Computed values

Calculations on interstitial nitrogen (N_i) diffusion in AlTa2C [P63/mmc] with RPBE on rescaled r²SCAN geometries (remark: not checked against measurements) yield a migration energy Em within the (001) plane excluding ZPE of 2.51 eV and an energy barrier to diffusion parallel to the (001) plane with zero-point vibrational energy from r2SCAN of 2.48 eV.

With RPBE on rescaled r²SCAN geometries, we obtain for F migration by the interstitial mechanism in Ti2AlC [P63/mmc] (remark: not checked against measurements) a migration energy Em within the (001) plane excluding ZPE of 0.86 eV and an energy barrier to diffusion parallel to the (001) plane with zero-point vibrational energy from r2SCAN of 0.86 eV.

With RPBE on rescaled r²SCAN geometries, we obtain for interstitial carbon (C_i) diffusion in Nb2N [P-31m] (stable configuration: substitutional C on the N sublattice plus the ejected N atom) (remark: not checked against measurements; the lowest interstitial has a host atom off its site, which may take a high barrier to reach; in the undisturbed crystal it would dissolve less, bind to vacancies more strongly and perhaps move faster; reaching this path from the most stable site may cost more) a migration energy Em within the (001) plane excluding ZPE of 2.98 eV and an energy barrier to diffusion parallel to the (001) plane with zero-point vibrational energy from r2SCAN of 2.95 eV.

Calculations on interstitial sulfur (S_i) diffusion in Ni2Si [Pnma] with r2SCAN meta-GGA (remark: not checked against measurements; the small cell strains the interstitial, raising its energy; the small cell strains the saddle, raising its energy; an unconverged hop may be higher) yield a migration energy Em within the (001) plane excluding ZPE of 0.47 eV and a ZPE-corrected diffusion barrier in the (001) plane of 0.46 eV.